Computed values

vdW-DF-C09 run on AlCuGeSe4 (space group I-4), (100) biaxial strain, ε = +2% finished: hole effective mass (harmonic mean over directions) = 0.278 m_0
DFT (PBE) run on AlGaIn2O6 (space group Cm), +6.75% shear deformation between [100] and [010] finished: hole effective mass (harmonic mean over directions) = 2.559 m_0
PBEsol+D3(BJ) run on zinc-blende indium arsenide, (111) biaxial strain, ε = +2.4% finished: strain energy = 11.42 meV per atom, mean in-plane normal stress in the tension-positive convention = 2.676 GPa
DFT (PBE) run on dhcp Pd (space group P63/mmc) finished: N(E) within ~0.2 eV of E_F = 2.298 states/eV per atom, ⟨v_F⟩ = 2.211 10⁵ m/s, polycrystalline shear modulus in the Voigt-Reuss-Hill approximation = 40.64 GPa, modulus of elasticity (Hill average) = 113.0 GPa, elastic constant C11 = 228.5 GPa, elastic constant C12 = 158.0 GPa [measured: Pd (Fm-3m): shear modulus 48 GPa (polycrystal, 298 K), Young's modulus 123 GPa (polycrystal, conventional grain size)]
HSE06 hybrid DFT run on Na3Sb (sodium antimonide) (space group P63/mmc), using the Na3As cell parameters finished: calculated direct band gap = 1.554 eV [measured: unstrained Na3Sb (α, P63/mmc): band gap 1.1 eV]
PET-OMat-S (machine-learned potential) run on PtNi2 (space group Immm) finished: formation energy per atom = -0.08 eV atom⁻¹
PBE0@PBE run on Ga2PBr (space group R3m) finished: calculated direct band gap = 2.640 eV
MACE-MPA-0+D3(BJ) (machine-learned potential) run on AlTlSb2 (space group P-4m2), using the InAlSb2 cell parameters (remark: without LO-TO splitting) finished: highest optical phonon frequency at Γ = 302 cm-1
revTPSS run on Ge3Si5C5Sn3 (space group P3m1), +2% strain along the [1-100] axis, no transverse cell relaxation finished: N(E) within ~0.4 eV of E_F = 0.154 states/eV per atom
DFT (PBEsol) run on Sn3SiGe2 (space group Imm2), (001) biaxial strain, ε = -2% (remark: doubtful) finished: N(E) within ~0.2 eV of E_F = 0.088 states/eV per atom
DFT (PBE) run on CuPt-ordered In2PAs (space group R3m) (remark: doubtful: so small a gap may close between the k-points) finished: calculated VBM–CBM gap = 0.09 eV
DFT (PBE) run on Zr3Hf2Se10 (space group C2/m), uniaxial strain ε = +1.5% along [010] finished: volume = 22.4 Å^3/atom